Task: estimate the rev-vdW-DF2 result for neutral antisite Se on the Pt sublattice (SePt) in PtSeTe (space group P3m1) (27 atoms/cell).
Answer: mean radial shift ⟨Δr⟩ of the defect's first neighbours (negative if inward) 0.212 Å and maximum displacement of a host atom from its unrelaxed position 0.354 Å

Q: What does PBE give for a neutral Sc vacancy (site 2 of 2) in Sc3Al2N5 (space group R-3m) (40-atom cell)?
A: The mean radial shift ⟨Δr⟩ of the defect's first neighbours (negative if inward) is 0.111 Å and the maximum displacement of a host atom from its unrelaxed position is 0.113 Å.

Task: estimate the PBEsol result for a neutral As vacancy (VAs) (site 1 of 2) in In3As2Sb (space group P3m1) (24 atoms/cell).
Answer: mean radial shift ⟨Δr⟩ of the defect's first neighbours (negative if inward) -0.349 Å and maximum displacement of a host atom from its unrelaxed position 1.163 Å

Q: What does r2SCAN+D3(BJ) give for a neutral Se vacancy (VSe) (6-fold site) in BiSbSeTe2 (space group Cm) (30 atoms/cell)?
A: The mean radial shift ⟨Δr⟩ of the defect's first neighbours (negative if inward) is -0.131 Å and the maximum displacement of a host atom from its unrelaxed position is 0.360 Å.

Task: estimate the PBEsol result for a neutral N vacancy (VN) in Hf3C2N (space group Immm) (30 atoms/cell).
Answer: mean radial shift ⟨Δr⟩ of the defect's first neighbours (negative if inward) 0.069 Å and maximum displacement of a host atom from its unrelaxed position 0.097 Å

Task: estimate the PBE+D3(BJ) result for a neutral S vacancy (VS) (site 5 of 5) in Sn4S5Se3 (space group P1) (24 atoms/cell).
Answer: mean radial shift ⟨Δr⟩ of the defect's first neighbours (negative if inward) 0.020 Å and maximum displacement of a host atom from its unrelaxed position 0.714 Å

Task: estimate the PBEsol result for a neutral N vacancy in rock-salt CrN (space group Fm-3m) (32-atom cell) (remark: not the ground state; doubtful).
Answer: mean radial shift ⟨Δr⟩ of the defect's first neighbours (negative if inward) 0.106 Å and maximum displacement of a host atom from its unrelaxed position 0.106 Å

Q: What does r²SCAN give for neutral antisite C on the Si sublattice (CSi) in SnSi4C5 (space group I-4) (40 atoms/cell)?
A: The mean radial shift ⟨Δr⟩ of the defect's first neighbours (negative if inward) is -0.207 Å and the maximum displacement of a host atom from its unrelaxed position is 0.214 Å.

Q: What does r²SCAN give for a neutral Al vacancy (VAl) in aluminium nitride (36 atoms/cell)?
A: The mean radial shift ⟨Δr⟩ of the defect's first neighbours (negative if inward) is 0.187 Å and the maximum displacement of a host atom from its unrelaxed position is 0.189 Å.

Task: estimate the PBE result for a neutral Co vacancy (VCo) in CoFeB2 (space group Pmn2_1) (32 atoms/cell).
Answer: mean radial shift ⟨Δr⟩ of the defect's first neighbours (negative if inward) -0.019 Å and maximum displacement of a host atom from its unrelaxed position 0.059 Å

Q: What does PBEsol give for a neutral O vacancy (site 4 of 4) in BaPbZr2O6 (space group Amm2) (30-atom cell)?
A: The mean radial shift ⟨Δr⟩ of the defect's first neighbours (negative if inward) is 0.198 Å and the maximum displacement of a host atom from its unrelaxed position is 0.881 Å.

Task: estimate the PBE result for a neutral Na vacancy in NaIn2 (space group P6/mmm) (36-atom cell).
Answer: mean radial shift ⟨Δr⟩ of the defect's first neighbours (negative if inward) -0.077 Å and maximum displacement of a host atom from its unrelaxed position 0.255 Å

Task: estimate the r²SCAN result for neutral antisite Al on the In sublattice (AlIn) in AlInSb2 (space group P3m1) (36 atoms/cell).
Answer: mean radial shift ⟨Δr⟩ of the defect's first neighbours (negative if inward) -0.120 Å and maximum displacement of a host atom from its unrelaxed position 0.132 Å

Q: What does PBE give for a neutral Ge vacancy (site 4 of 5) in Ge5Si11 (space group Pm) (32-atom cell) (remark: doubtful: the cell, or its vacuum, may be too small for this result)?
A: The mean radial shift ⟨Δr⟩ of the defect's first neighbours (negative if inward) is 0.192 Å and the maximum displacement of a host atom from its unrelaxed position is 0.831 Å.

Q: What does PBE+D3(BJ) give for a neutral Se vacancy in HfReS2Se2 (space group P-6m2) (24-atom cell)?
A: The mean radial shift ⟨Δr⟩ of the defect's first neighbours (negative if inward) is 0.206 Å and the maximum displacement of a host atom from its unrelaxed position is 0.406 Å.

Q: What does PBE give for a neutral P-on-Al antisite (next to 2 P and 2 Sb) in GaAl3P2Sb2 (space group P-4m2) (32-atom cell)?
A: The mean radial shift ⟨Δr⟩ of the defect's first neighbours (negative if inward) is 0.037 Å and the maximum displacement of a host atom from its unrelaxed position is 0.089 Å.

Q: What does PBE give for a neutral Mn vacancy (VMn) in L12 Zn3Mn (32 atoms/cell) (remark: not the ground state)?
A: The mean radial shift ⟨Δr⟩ of the defect's first neighbours (negative if inward) is -0.029 Å and the maximum displacement of a host atom from its unrelaxed position is 0.029 Å.

Q: What does PBE give for a neutral In vacancy (VIn) (site 1 of 2) in Ga2In2As3Sb (space group R3m) (32 atoms/cell)?
A: The mean radial shift ⟨Δr⟩ of the defect's first neighbours (negative if inward) is -0.300 Å and the maximum displacement of a host atom from its unrelaxed position is 0.317 Å.

Task: estimate the PBE result for a neutral Ni vacancy (VNi) (site 2 of 2) in NiCoSi4 (space group Imma) (24 atoms/cell).
Answer: mean radial shift ⟨Δr⟩ of the defect's first neighbours (negative if inward) -0.044 Å and maximum displacement of a host atom from its unrelaxed position 0.241 Å

Task: estimate the PBEsol result for neutral antisite Mo on the Hf sublattice (MoHf) in MoNbHf2N4 (space group P-6m2) (32 atoms/cell).
Answer: mean radial shift ⟨Δr⟩ of the defect's first neighbours (negative if inward) -0.024 Å and maximum displacement of a host atom from its unrelaxed position 0.065 Å

Q: What does PBE give for a neutral Si vacancy (VSi) (site 4 of 5) in Ge7Si5 (space group Cm) (36 atoms/cell)?
A: The mean radial shift ⟨Δr⟩ of the defect's first neighbours (negative if inward) is -0.251 Å and the maximum displacement of a host atom from its unrelaxed position is 0.378 Å.

Task: estimate the r²SCAN result for a neutral Ti-on-Hf antisite in HfZrTiN3 (space group P3m1) (24-atom cell).
Answer: mean radial shift ⟨Δr⟩ of the defect's first neighbours (negative if inward) -0.018 Å and maximum displacement of a host atom from its unrelaxed position 0.065 Å

Q: What does r²SCAN give for a neutral Se vacancy (site 3 of 3) in Cu2GeSe3 (space group Cc) (36-atom cell)?
A: The mean radial shift ⟨Δr⟩ of the defect's first neighbours (negative if inward) is 0.296 Å and the maximum displacement of a host atom from its unrelaxed position is 0.543 Å.

Task: estimate the PBE result for a neutral Ta vacancy (VTa) in TaSiAs (space group P4/nmm) (24 atoms/cell).
Answer: mean radial shift ⟨Δr⟩ of the defect's first neighbours (negative if inward) -0.031 Å and maximum displacement of a host atom from its unrelaxed position 0.090 Å

Q: What does rev-vdW-DF2 give for a neutral Te vacancy (VTe) (site 3 of 3) in W2Nb2Se5Te3 (space group P3m1) (36 atoms/cell)?
A: The mean radial shift ⟨Δr⟩ of the defect's first neighbours (negative if inward) is -0.087 Å and the maximum displacement of a host atom from its unrelaxed position is 0.112 Å.

Task: estimate the PBEsol result for a neutral O vacancy (site 2 of 4) in HfZrO4 (space group Pc) (24-atom cell).
Answer: mean radial shift ⟨Δr⟩ of the defect's first neighbours (negative if inward) 0.015 Å and maximum displacement of a host atom from its unrelaxed position 0.081 Å

Q: What does PBEsol give for a neutral In vacancy (VIn) (site 2 of 2) in In3ScN4 (space group P4/mmm) ((001)-oriented, in-plane biaxial strain of -3%, supercell size 32 atoms)?
A: The mean radial shift ⟨Δr⟩ of the defect's first neighbours (negative if inward) is 0.116 Å and the maximum displacement of a host atom from its unrelaxed position is 0.153 Å.

Q: What does PBEsol give for a neutral La vacancy in LaPt2Si (space group R-3m) (32-atom cell)?
A: The mean radial shift ⟨Δr⟩ of the defect's first neighbours (negative if inward) is -0.003 Å and the maximum displacement of a host atom from its unrelaxed position is 0.150 Å.

Q: What does PBEsol give for a neutral Al vacancy (VAl) (site 2 of 2) in AlGaInP3 (space group P3m1) (36 atoms/cell)?
A: The mean radial shift ⟨Δr⟩ of the defect's first neighbours (negative if inward) is -0.078 Å and the maximum displacement of a host atom from its unrelaxed position is 0.222 Å.

Q: What does PBE give for a neutral Ti vacancy (site 1 of 2) in Ti3GeO8 (space group P2/m) (48-atom cell)?
A: The mean radial shift ⟨Δr⟩ of the defect's first neighbours (negative if inward) is 0.148 Å and the maximum displacement of a host atom from its unrelaxed position is 0.198 Å.

Q: What does PBE give for neutral antisite Al on the W sublattice (AlW) (next to 8 Al and 4 Au) in Al5AuW2 (space group P4/mmm) (32 atoms/cell)?
A: The mean radial shift ⟨Δr⟩ of the defect's first neighbours (negative if inward) is 0.006 Å and the maximum displacement of a host atom from its unrelaxed position is 0.148 Å.

Q: What does r²SCAN give for a neutral Ir vacancy (VIr) in bilayer iridate Ir2Sr3O7 (space group Ccce) (48 atoms/cell)?
A: The mean radial shift ⟨Δr⟩ of the defect's first neighbours (negative if inward) is 0.064 Å and the maximum displacement of a host atom from its unrelaxed position is 0.648 Å.